{"formula": "YHBr", "sg": "R-3m", "xc": "PBE", "density [g/cm³]": 4.15, "energy above competing phases [meV/atom]": -63, "cohesive energy [eV/atom]": 3.89, "states at Fermi level [per eV per atom]": 0.17}
{"formula": "LiGaH4", "sg": "Cmcm", "xc": "r²SCAN+rVV10", "formation energy [eV/atom]": -0.15}
{"formula": "cubic perovskite RbMgF3", "xc": "HSE06", "volume [Å³/atom]": 13.6}
{"formula": "LiMnBr4", "sg": "P21/c", "xc": "HSE06", "volume [Å³/atom]": 26.2}
{"formula": "AuInO2", "sg": "R-3m", "xc": "vdW-DF-cx", "net magnetic moment [μB/atom]": 0.00}
{"formula": "YGaO", "sg": "P4/nmm", "xc": "r²SCAN+rVV10", "volume [Å³/atom]": 18.8}
{"formula": "Au3TlPbSb2", "sg": "R-3m", "xc": "r²SCAN", "volume [Å³/atom]": 26.7}
{"formula": "Sr3CaSb2O", "sg": "Immm", "xc": "r²SCAN", "net magnetic moment [μB/atom]": 0.00}
{"formula": "CaMg2Pd2", "sg": "I4/mmm", "xc": "r²SCAN, for the best-conducting or the mean polarisation", "energy of the lowest plasmon for the best-conducting or the mean polarisation [eV]": 7.95}
{"formula": "YPt2In", "sg": "Fm-3m", "xc": "PBEsol, harmonic", "lowest optical phonon at Γ (negative if imaginary) by PBEsol [cm⁻¹]": 56, "highest phonon at Γ without the LO shift by PBEsol [cm⁻¹]": 181, "lowest phonon among the waves that double the cell (negative if imaginary) by PBEsol [cm⁻¹]": 8, "frequency of the most imaginary phonon by PBEsol (negative, or 0 if there is none) [cm⁻¹]": -31, "top of the phonon spectrum by PBEsol [cm⁻¹]": 197}
{"formula": "BiInSe3", "sg": "R3m", "xc": "r²SCAN+rVV10", "density [g/cm³]": 6.33, "energy above competing phases [meV/atom]": 32, "cohesive energy [eV/atom]": 3.18}
{"formula": "spinel ZnAl2Se4", "xc": "a calculation of effective masses (r²SCAN on HSE06's structure, without spin-orbit coupling)", "mean hole mass [mₑ]": 0.56, "density-of-states mass of the electrons [mₑ]": 0.48, "electron mass in the lightest direction [mₑ]": 0.36, "electron mass in the heaviest direction [mₑ]": 0.36, "electrons' distance to the next band at their edge [eV]": 0.03, "density-of-states mass of the holes [mₑ]": 4.45}
{"formula": "SrPdP", "sg": "P63/mmc", "xc": "PBEsol", "phonon-limited resistivity at 300 K [μΩ cm]": 28.3}
{"formula": "Tl2Sb", "sg": "P-62m", "xc": "r²SCAN", "resistivity at 300 K of a square wire 8 nm wide in r2SCAN [μΩ cm]": 152.1}
{"formula": "NaTlB2S6", "sg": "P-1", "xc": "r²SCAN+rVV10", "volume [Å³/atom]": 20.5}
{"formula": "KSbBr4", "sg": "P2/c", "xc": "r²SCAN+rVV10", "density [g/cm³]": 3.90, "energy above competing phases [meV/atom]": 25, "cohesive energy [eV/atom]": 2.71}